First-principles data

## TaNbMoAl9 in Cm
DFT-r2SCAN results
DOS near EF (about ±0.4 eV): 0.186 states/eV per atom
spin polarization around the Fermi energy: 16.19 %
highest spin magnetic moment among all atomic sites: 0.509 μB

## PtZnIn in F-43m
DFT-HSE06 results
remark: doubtful: it includes the strain energy of another functional's geometry
formation energy: -0.51 eV per atom

## antifluorite Mg2C, Pd incorporated on the Mg sublattice (Pd_Mg), substituted fraction x = 1/32
DFT-r2SCAN results
substitution energy E_sub: 1.91 eV

## HgZn4S3Te2 in Cm, neutral Te interstitial, 30-atom cell, from the pure elements
DFT (LDA) results
remark: doubtful: it includes the strain energy of another functional's geometry
E_form: 2.35 eV

## Nb2VPt in P4_2/mmc, Zr incorporated on the vanadium sublattice (Zr_V), substituted fraction x = 1/8
DFT-PBEsol results
remark: doubtful: the cells may be in different spin or electronic states, so their differences needn't come from the stated change
M_tot per cell: 0.571 μB

## Y2ScN3 in P-3m1
PET-MAD-S 1.6 (machine-learned potential) results
modulus of rigidity (Hill average): 126.9 GPa
aggregate Young's modulus Y (VRH): 299.6 GPa
elastic stiffness coefficient c11: 318.4 GPa
elastic stiffness coefficient c12: 75.08 GPa
elastic stiffness coefficient c13: 70.35 GPa
elastic stiffness coefficient c33: 338.7 GPa

## Zr4CoNiPt2 in Pm
AM05 results
remark: doubtful: it includes the strain energy of another functional's geometry
ΔH_mix relative to Zr2CoPt (Pmc21) and Zr2NiPt (Pmc21): -4.492 meV atom⁻¹

## ordered Zr0.75Ti0.25S2 in R-3m
r2SCAN+rVV10 results
average volume per atom: 22.6 A^3/atom

## RbKSb2S4 in C2
DFT-HSE06 results
theoretical minimum direct energy gap: 2.514 eV

## Sc6SbSe5 (010) surface in C2/m, 11.6 Å thick
DFT-PBEsol results
vacuum work function: 3.19 eV

## TiAu, (100)-oriented film, film thickness ~14 Å
DFT-PBEsol results
DOS near EF (about ±0.2 eV): 1.183 states/eV per atom
spin polarization around the Fermi energy: 1.32 %
highest spin magnetic moment among all atomic sites: 0.752 μB

## Mg4PdAg2Sn in R-3m, neutral Ag vacancy (V_Ag), 32-atom cell, μi = μi(pure element)
SG4 results
remark: doubtful: it includes the strain energy of another functional's geometry
E_form: 0.56 eV

## B2 OsSi, neutral Os vacancy (V_Os), in the silicon-rich limit, using a cell of 32 atoms
DFT-r2SCAN results
E_form: 1.14 eV

## MgLaPt4Al2 in R-3m, neutral La-on-Mg antisite defect (La_Mg), 32-atom host supercell
DFT-r2SCAN results
mean outward displacement of first-shell atoms from the defect site: 0.172 Å
max. displacement of host atoms: 0.196 Å

## PdAg3 in P63/mmc, Pt substituting for Ag, 1 in 18
AM05 results
remark: doubtful: it includes the strain energy of another functional's geometry
substitution energy E_sub: 0.28 eV

## VSnS4 in P2/c, atomically thin sheet, layer count 2
rVV10 results
cleavage energy: 0.38 J/m^2

## Ca3GeN3 in R-3
DFT-r2SCAN results
hole conductivity effective mass (directional harmonic mean): 1.260 m₀
modulus of rigidity (Hill average): 56.31 GPa
aggregate Young's modulus Y (VRH): 137.7 GPa
elastic stiffness coefficient c11: 165.0 GPa
elastic stiffness coefficient c12: 43.32 GPa
elastic stiffness coefficient c13: 47.82 GPa

## CaMg2Rh in Pnma, neutral Mg-on-Ca antisite defect (Mg_Ca), 32-atom host supercell
AM05 results
DOS near EF (about ±0.4 eV): 0.484 states/eV per atom

## Sr2Pd4Zn3Al in P-4m2, neutral Zn vacancy (V_Zn) (5-fold site), 30-atom host supercell
DFT-HSE06 results
DOS near EF (about ±0.4 eV): 0.311 states/eV per atom

## Nb2Ru3Al in P4/mmm, neutral Nb-on-Ru antisite (8-fold site), 24-atom cell
TM results
DOS near EF (about ±0.4 eV): 0.484 states/eV per atom

## Ta3WRu2 in P4/mmm, (101) surface, 6.0 Å film
HISS results
vacuum work function: 4.35 eV

## Cu3Au-type Ni3In
PBEsol+SOC results
DOS near EF (about ±0.4 eV): 1.178 states/eV per atom
highest spin magnetic moment among all atomic sites: 0.228 μB
maximum absolute local orbital moment: 0.018 μB

## BaH4O2Br2 in C2/c, (001) surface, 3.8 Å film
DFT-HSE06 results
slab thickness d between the centres of the outermost atoms: 3.388 Å
shortest interatomic distance: 0.964 Å

## Zr2Pt2GaAl in P-6m2, Hg incorporated on the Ga sublattice (Hg_Ga), substituted fraction x = 1/6
DFT-HSE06 results
remark: doubtful
substitution energy E_sub: 1.20 eV